Compound & Symmetry & Case & Method & Remark & Result \\
\hline
baddeleyite-type hafnium dioxide & - & complex of a substitutional Nb impurity at the Hf site and a substitutional Ca impurity at the Hf site, charge 0, spin 1/2, about C1 symmetry, nucleus: Hf with 7 O at 2.04 to 2.22 Å, 2.21 Å from the atom with the most spin & DD-PBE0 on HSE06 geometries & this charge is never the stable one & local spin population from Voronoi analysis -0.011 electrons \\
4H-carborundum & - & substitutional Au impurity at the Si site, 4H polytype, charge -2, spin 1/2, on the hexagonal site of Si, about Cs symmetry, nucleus: Si with 4 C at 1.80 to 1.90 Å, 3.12 Å from the atom with the most spin, mean of 2 alike & DFT-HSE06 & - & local spin population from Voronoi analysis 0.005 electrons; net s-electron spin within the atom's projector augmented-wave sphere 0.001 electrons; p-projected spin magnetization within the atom's PAW sphere 0.002 electrons; N_d↑ − N_d↓ in the atom's PAW sphere 0.001 electrons \\
HfZrO4 & Pc & Sr on Hf's site next to a vacancy of O, polar orthorhombic phase, Hf and Zr in alternate (001) planes, charge +1, spin 1/2, on the O site with 2 Hf and 1 Zr at a mean 2.11 Å, about C1 symmetry, nucleus: Hf with 7 O at 2.09 to 2.23 Å, 3.81 Å from the atom with the most spin & DD-PBE0 on HSE06 geometries & this charge is never the stable one & local spin population from Voronoi analysis 0.000 electrons \\
A-lanthanum(III) oxide & - & substitutional vanadium impurity at the La site, charge +1, spin 1/2, about Cs symmetry, nucleus: La with 7 O at 2.32 to 2.73 Å, 3.39 Å from the atom with the most spin & PBEsol on HSE06 geometries & - & local spin population from Voronoi analysis 0.010 electrons \\